DFT results

We ran r2SCAN+U on the (010) facet of Ni3Mo2O8(SeO3) (space group P-1, #2) (outermost layer half a plane of O, subsurface Se) and found that its calculated energy gap at the surface is 2.65 eV. When a (010)-oriented GaAl4P5 surface (space group Imm2, #44) (outermost layer GaP, subsurface AlP, from the bulk band edges) is calculated with DFT-r2SCAN, the VBM depth below vacuum is 5.9 eV. When Al replacing Be in Be2SeS (space group I-42d, #122) is calculated with DFT-HSE06 (remark: further charges may be stable), the charge-state transition level (-/+) referenced to the VBM is 3.58 eV and the charge-state transition level (-/+) under the CBM is 0.12 eV. When a (100)-oriented SrCa2In2Ge surface (space group Cmcm, #63) (outermost layer SrCa2In2Ge, subsurface SrCa2In2Ge) is calculated with DFT-r2SCAN, the displacement of surface strontium atoms away from the middle of the slab is 0.10 Å, the displacement of surface calcium atoms away from the middle of the slab is -0.27 Å, the displacement of surface indium atoms away from the middle of the slab is 0.09 Å and the displacement of surface germanium atoms away from the middle of the slab is -0.21 Å.